DFT results

rubidium bismuth sulfide (Rb3BiS3) (P213) was studied in r2SCAN+rVV10, where its average QTAIM charge of Rb equals 0.80 e, its average QTAIM charge of Bi equals 1.04 e and its average QTAIM charge of S equals -1.15 e. barium tungsten fluoride (BaWF5) (C2/c) was studied in r2SCAN+U, where its average QTAIM charge of Ba equals 1.76 e, its average QTAIM charge of W equals 2.24 e and its average QTAIM charge of F equals -0.80 e. Within r2SCAN+rVV10, B2TeO5 (C2/c) is found to have an average QTAIM charge of B of 2.43 e, an average QTAIM charge of Te of 2.54 e and an average QTAIM charge of O of -1.48 e. Within r²SCAN, lanthanum magnesium hydride (LaMg2H7) (P41212) is found to have an average QTAIM charge of La of 1.85 e, an average QTAIM charge of Mg of 1.69 e and an average QTAIM charge of H of -0.75 e. Cu3(P2O7)2 (P-1) was studied in r²SCAN, where its average QTAIM charge of Cu equals 1.42 e, its average QTAIM charge of P equals 3.88 e and its average QTAIM charge of O equals -1.41 e. OsP3O9 (P-1) was studied in r²SCAN, where its average QTAIM charge of Os equals 1.79 e, its average QTAIM charge of P equals 3.88 e and its average QTAIM charge of O equals -1.49 e. Within r²SCAN, intermetallic HfRhPdZn (F-43m) is found to have an average QTAIM charge of Hf of 1.77 e, an average QTAIM charge of Rh of -1.10 e, an average QTAIM charge of Pd of -0.90 e and an average QTAIM charge of Zn of 0.24 e. vanadium ruthenium germanide (V6RuGe) (Pm-3) was studied in r²SCAN, where its average QTAIM charge of V equals 0.57 e, its average QTAIM charge of Ru equals -2.00 e and its average QTAIM charge of Ge equals -1.39 e. Within r²SCAN, K3Cd4F12 (Im-3) is found to have an average QTAIM charge of K of 0.91 e, an average QTAIM charge of Cd of 1.56 e and an average QTAIM charge of F of -0.75 e. Within r2SCAN+U, MgMnO(PO4) (Cc) is found to have an average QTAIM charge of Mg of 1.78 e, an average QTAIM charge of Mn of 1.90 e, an average QTAIM charge of P of 3.88 e and an average QTAIM charge of O of -1.51 e. Within r²SCAN, intermetallic La3RuAu (Pnma) is found to have an average QTAIM charge of La of 1.15 e, an average QTAIM charge of Ru of -1.78 e and an average QTAIM charge of Au of -1.68 e. MgGa2Al6 (C2/m) was studied in r²SCAN, where its average QTAIM charge of Mg equals 1.55 e, its average QTAIM charge of Ga equals -0.91 e and its average QTAIM charge of Al equals 0.04 e. intermetallic Ba8Rh2Pd (C2/m) was studied in r²SCAN, where its average QTAIM charge of Ba equals 0.76 e, its average QTAIM charge of Rh equals -1.81 e and its average QTAIM charge of Pd equals -1.61 e. K4CrO4(NO3)2 (P21/c) was studied in r²SCAN, where its average QTAIM charge of K equals 0.89 e, its average QTAIM charge of Cr equals 2.16 e, its average QTAIM charge of N equals 0.89 e and its average QTAIM charge of O equals -0.75 e. GeI3Br4 (Amm2) was studied in r2SCAN+rVV10, where its average QTAIM charge of Ge equals 1.52 e, its average QTAIM charge of I equals 0.02 e and its average QTAIM charge of Br equals -0.39 e. Rb3Nb6SBr17 (C2/c) was studied in r2SCAN+rVV10, where its average QTAIM charge of Rb equals 0.87 e, its average QTAIM charge of Nb equals 1.50 e, its average QTAIM charge of S equals -1.41 e and its average QTAIM charge of Br equals -0.60 e. technetium phosphide (Tc3P) (I-42m) was studied in r²SCAN, where its average QTAIM charge of Tc equals 0.22 e and its average QTAIM charge of P equals -0.67 e. Within r²SCAN, Sr2LaIrO6 (P21/c) is found to have an average QTAIM charge of Sr of 1.62 e, an average QTAIM charge of La of 2.06 e, an average QTAIM charge of Ir of 2.06 e and an average QTAIM charge of O of -1.23 e. Within r²SCAN, Na6H5F (C2/m) is found to have an average QTAIM charge of Na of 0.84 e, an average QTAIM charge of H of -0.82 e and an average QTAIM charge of F of -0.92 e. Within r²SCAN, WMo2 (Fmmm) is found to have an average QTAIM charge of W of -0.11 e and an average QTAIM charge of Mo of 0.05 e. Within r²SCAN, Ta2V4Ge3N3 (C2/c) is found to have an average QTAIM charge of Ta of 1.59 e, an average QTAIM charge of V of 1.22 e, an average QTAIM charge of Ge of -0.90 e and an average QTAIM charge of N of -1.80 e. Within r²SCAN, intermetallic Y2CoPt (Pmc21) is found to have an average QTAIM charge of Y of 1.61 e, an average QTAIM charge of Co of -1.14 e and an average QTAIM charge of Pt of -2.08 e. Within r2SCAN+rVV10, silver lead bromide (AgPbBr4) (P21/c) is found to have an average QTAIM charge of Ag of 0.66 e, an average QTAIM charge of Pb of 1.22 e and an average QTAIM charge of Br of -0.47 e. barium copper zinc phosphide (Ba3Cu2Zn2P4) (P-3m1) was studied in r²SCAN, where its average QTAIM charge of Ba equals 1.30 e, its average QTAIM charge of Cu equals -0.01 e, its average QTAIM charge of Zn equals 0.62 e and its average QTAIM charge of P equals -1.29 e. zirconium ditelluride (P63mc) was studied in r2SCAN+rVV10, where its average QTAIM charge of Zr equals 1.77 e and its average QTAIM charge of Te equals -0.88 e. silver magnesium sulfide (AgMg5S6) (C2/m) was studied in r²SCAN, where its average QTAIM charge of Ag equals 0.59 e, its average QTAIM charge of Mg equals 1.71 e and its average QTAIM charge of S equals -1.52 e. Mo3Mn3Si2 (R32) was studied in r²SCAN, where its average QTAIM charge of Mo equals 0.12 e, its average QTAIM charge of Mn equals 0.32 e and its average QTAIM charge of Si equals -0.66 e. Within r2SCAN+rVV10, potassium lanthanum scandium telluride (K3LaSc2Te6) (C2/m) is found to have an average QTAIM charge of K of 0.79 e, an average QTAIM charge of La of 1.74 e, an average QTAIM charge of Sc of 1.73 e and an average QTAIM charge of Te of -1.26 e. Within r²SCAN, lanthanum zinc germanide (La3ZnGe2) (Pnma) is found to have an average QTAIM charge of La of 1.25 e, an average QTAIM charge of Zn of -0.54 e and an average QTAIM charge of Ge of -1.61 e. Within r²SCAN, potassium lutetium double molybdate (Pbcn) is found to have an average QTAIM charge of K of 0.90 e, an average QTAIM charge of Lu of 2.30 e, an average QTAIM charge of Mo of 2.75 e and an average QTAIM charge of O of -1.09 e. rubidium silver neptunium chloride (RbAgNpCl6) (P-31c) was studied in r2SCAN+U, where its average QTAIM charge of Rb equals 0.90 e, its average QTAIM charge of Ag equals 0.64 e, its average QTAIM charge of Np equals 2.37 e and its average QTAIM charge of Cl equals -0.65 e. Within r²SCAN, intermetallic LaY3Pt2 (Pmc21) is found to have an average QTAIM charge of La of 1.18 e, an average QTAIM charge of Y of 1.49 e and an average QTAIM charge of Pt of -2.82 e.